First-principles data

We ran PBEsol+D3(BJ) on monoclinic AgCu4Al5 (space group Cm, #8) and found that its average DOS within approximately ±0.2 eV of the Fermi level is 0.218 states/eV per atom.
We ran LDA on orthorhombic HfTiN2 (space group Pmmn, #59) and found that its average DOS within approximately ±0.2 eV of the Fermi level is 0.356 states/eV per atom.
When orthorhombic PtNiAl2 (space group Pmn2_1, #31) is calculated with PBE, the average DOS within approximately ±0.2 eV of the Fermi level is 0.354 states/eV per atom.
When rhombohedral CuCrSe2 (11-20) (space group R3m, #160) (t_film = 7.4 Å) is calculated with r²SCAN, the average DOS within approximately ±0.2 eV of the Fermi level is 0.180 states/eV per atom, the degree of spin polarisation around E_F is 100 % and the maximum local spin moment is 3.359 μB.
When tetragonal Zr2Ni (1 0 1) (space group I4/mcm, #140) (t_film = 4.0 Å) is calculated with PBEsol, the average DOS within approximately ±0.2 eV of the Fermi level is 1.206 states/eV per atom.
We ran PBE on a film with its surfaces parallel to the (100) planes of IrSi (~8 Å thick) and found that its average DOS within approximately ±0.2 eV of the Fermi level is 0.645 states/eV per atom.
We ran r²SCAN on the (010) surface of ZrTa3C4 (space group P21/m) (8.0 Å film) and found that its average DOS within approximately ±0.2 eV of the Fermi level is 0.349 states/eV per atom.
We ran PBE on the (110) surface of Mn3Si (space group Fm-3m) (6.0 Å film) and found that its average DOS within approximately ±0.2 eV of the Fermi level is 1.187 states/eV per atom, its degree of spin polarisation around E_F is 9.30 % and its maximum local spin moment is 2.135 μB.
When cubic Ni (1 1 0) (space group Fm-3m, #225) (t_film = 9.9 Å) is calculated with LDA, the average DOS within approximately ±0.2 eV of the Fermi level is 1.912 states/eV per atom, the degree of spin polarisation around E_F is -82.15 % and the maximum local spin moment is 0.760 μB.
When SnGe (space group R-3m) is calculated with PBE (remark: doubtful), the average DOS within approximately ±0.2 eV of the Fermi level is 0.030 states/eV per atom.
When CoNi (Fm-3m) is measured, the ordered moment is 1.8 μB (for Co, neutron diffraction). When CoNi (space group P-6m2) is calculated with LDA, the average DOS within approximately ±0.2 eV of the Fermi level is 1.090 states/eV per atom, the average band velocity magnitude at E_F is 2.975 10⁵ m/s, the degree of spin polarisation around E_F is -70.71 % and the maximum local spin moment is 1.565 μB.
When orthorhombic Cu2MnSn (0 0 1) (space group Cmcm, #63) (t_film = 8.6 Å) is calculated with WC, the average DOS within approximately ±0.2 eV of the Fermi level is 0.501 states/eV per atom and the maximum local spin moment is 3.710 μB.
We ran r²SCAN on trigonal PtSb2 (10-10) (space group P-3m1, #164) (t_film = 10.4 Å) and found that its average DOS within approximately ±0.2 eV of the Fermi level is 0.394 states/eV per atom.
We ran r²SCAN on hcp Re (0001) (t_film = 11.1 Å) and found that its average DOS within approximately ±0.2 eV of the Fermi level is 0.762 states/eV per atom.
We ran r2SCAN+rVV10 on an ultrathin sheet of monoclinic Mo3ReS8 (space group Cm, #8) (thickness of 2 layers) and found that its average DOS within approximately ±0.2 eV of the Fermi level is 0.348 states/eV per atom.
When the (010) surface of Au3Ag (space group C2/m) (5.7 Å film) is calculated with PBEsol, the average DOS within approximately ±0.2 eV of the Fermi level is 0.362 states/eV per atom.